Computed values

According to PBEsol, the neutral La vacancy in La3ScSe8Y3 (R-3m, no. 166) (30-atom supercell, elemental reference states) has a formation energy of 2.02 eV.
At the PBEsol level, the neutral Ti vacancy (site 2 of 4) in C4MoSiTi2 (P3m1, no. 156) (48-atom supercell, elemental reference states) shows a formation energy of 6.33 eV.
At the r²SCAN+rVV10 level, the neutral Mo vacancy (next to 1 Co, 10 Mo and 3 Ti) in CoMo6Ti (C2/m, no. 12) (24-atom supercell, elemental reference states) (remark: doubtful: it includes the strain energy of another functional's geometry) shows a formation energy of 3.57 eV.
At the r²SCAN level, a neutral Y vacancy (9-fold site) in Y5InAl2 (Fmmm) (32-atom cell, from the pure elements) shows a formation energy of 2.53 eV.
According to PBEsol, the neutral La vacancy in Al3GaLa2Zn4 (P-4m2, no. 115) (30-atom supercell, elemental reference states) has a formation energy of 4.44 eV.
According to HSE06, the neutral Ti vacancy in orthorhombic NiSiTi (24-atom supercell, elemental reference states) (remark: doubtful: it includes the strain energy of another functional's geometry) has a formation energy of 4.18 eV.
According to LDA, neutral interstitial O in Ba3O6Sb (R-3, no. 148) (30-atom supercell, elemental reference states) (remark: doubtful: it includes the strain energy of another functional's geometry) has a formation energy of -0.76 eV.
At the r²SCAN level, the neutral Pb vacancy (site 3 of 3) in Pb3S5Zn2 (Cm, no. 8) (30-atom supercell, elemental reference states) shows a formation energy of 2.65 eV.
According to vdW-DF2, neutral N at an interstitial site in SnTe8Ti4 (R-3m, no. 166) (26-atom supercell, elemental reference states) (remark: doubtful: it includes the strain energy of another functional's geometry) has a formation energy of -0.79 eV.
At the r²SCAN level, a neutral H interstitial in Ba2GeNAs (P21/m) (40-atom cell, from the pure elements) shows a formation energy of 0.21 eV.
According to r²SCAN+D3(BJ), the neutral Na vacancy (6-fold site) in InNa3O8P2 (C2/m, no. 12) (42-atom supercell, elemental reference states) (remark: doubtful: it includes the strain energy of another functional's geometry) has a formation energy of 5.41 eV.
According to optB88-vdW, the neutral Sb vacancy in BaNi2SbSn (P4/nmm, no. 129) (30-atom supercell, elemental reference states) (remark: doubtful: it includes the strain energy of another functional's geometry) has a formation energy of 2.31 eV.
At the MACE-MPA-0 (machine-learned potential) level, a neutral Li antisite on the Zn site (3-fold site) in BLiO3Zn (P-1, no. 2) (48-atom supercell, elemental reference states) shows a formation energy of -0.55 eV.
According to OFR2, a neutral Pd vacancy in Ca2PdH4 (I4/mmm) (35-atom cell, from the pure elements) (remark: doubtful: it includes the strain energy of another functional's geometry) has a formation energy of 1.64 eV.
According to PET-MAD-S 1.6 (machine-learned potential), a neutral Mg-on-Cu antisite in Mg4AuCu (I422) (48-atom cell, from the pure elements) has a formation energy of 0.54 eV.
At the optB86b-vdW level, a neutral Ni vacancy in RuPtNi2Si8 (P-1) (36-atom cell, from the pure elements) (remark: doubtful: it includes the strain energy of another functional's geometry) shows a formation energy of 2.27 eV.
According to MACE-MPA-0 (machine-learned potential), the neutral P vacancy (site 2 of 3) in P4Se3Y8 (C2/m, no. 12) (30-atom supercell, elemental reference states) has a formation energy of 3.96 eV.
At the PBEsol level, the neutral Tl vacancy (next to 4 Br, 2 I and 1 Tl) in Br3I2Tl5 (C2/m, no. 12) (30-atom supercell, elemental reference states) shows a formation energy of 1.62 eV.
According to r²SCAN+SOC, the neutral Sr vacancy (next to 6 Au, 3 Ga and 3 Mg) in Au4Ga2Mg2Sr3 (P-3m1, no. 164) (44-atom supercell, elemental reference states) (remark: doubtful: it includes the strain energy of another functional's geometry) has a formation energy of 2.66 eV.
At the mBEEF level, the neutral Bi vacancy in a sheet of BiBrSe (36-atom supercell, elemental reference states) (remark: doubtful: it includes the strain energy of another functional's geometry) shows a formation energy of 3.99 eV.
According to r²SCAN+rVV10, the neutral Co vacancy in CoMo2Ni (P4/mmm, no. 123) (32-atom supercell, elemental reference states) (remark: doubtful: it includes the strain energy of another functional's geometry) has a formation energy of 2.19 eV.
According to r²SCAN, a neutral Zn vacancy in ScZnIn2 (Cmcm) (32-atom cell, from the pure elements) has a formation energy of 0.64 eV.
At the PBEsol level, a neutral Ge antisite on the Si site in GeO4Si (P-421m, no. 113) (24-atom supercell, elemental reference states) shows a formation energy of 3.01 eV.
At the rev-vdW-DF2 level, a neutral Sn vacancy in CaIrSn (P31m) (27-atom cell, from the pure elements) (remark: doubtful: it includes the strain energy of another functional's geometry) shows a formation energy of 2.21 eV.
According to r²SCAN, the neutral P vacancy in IrLa2O2P2Ru (P-4m2, no. 115) (32-atom supercell, elemental reference states) has a formation energy of 3.60 eV.
According to r²SCAN, the neutral Zr vacancy (site 1 of 2) in Cr2N5TiZr2 (R3m, no. 160) (40-atom supercell, elemental reference states) (remark: not the ground state) has a formation energy of 2.39 eV.
According to r²SCAN, a neutral Cu interstitial in In7P3As4 (Imm2) (28-atom cell, from the pure elements) (remark: doubtful) has a formation energy of 1.73 eV.
According to PBEsol, the neutral Zn vacancy (6-fold site) in NiO4Zn2 (Imma, no. 74) (28-atom supercell, elemental reference states) has a formation energy of 4.92 eV.
According to SevenNet-l3i5 (machine-learned potential), the neutral Hf vacancy (3-fold site) in C3Cr2Hf2 (R3m, no. 160) (28-atom supercell, elemental reference states) (remark: doubtful: it relaxed to a cell whose proportions differ from the given one's by over 8%) has a formation energy of 3.96 eV.
At the HSE06 level, the neutral Zn vacancy (12-fold site) in Ag2NiZn5 (I4/mmm, no. 139) (32-atom supercell, elemental reference states) (remark: doubtful: it includes the strain energy of another functional's geometry) shows a formation energy of -0.06 eV.
At the LDA level, a neutral Na antisite on the Mg site in KMg2NaP2 (P4mm, no. 99) (24-atom supercell, elemental reference states) (remark: doubtful: it includes the strain energy of another functional's geometry) shows a formation energy of 1.73 eV.
According to MACE-MPA-0 (machine-learned potential), a neutral Al antisite on the Y site in AlN4Sc2Y (R-3m, no. 166) (32-atom supercell, elemental reference states) has a formation energy of 1.46 eV.